DFT results

With LDA, we obtain for rhombohedral CaTlInPbBr6 (R3, #146) (remark: doubtful: it includes the strain energy of another functional's geometry) a ΔH_f of -1.35 eV/atom.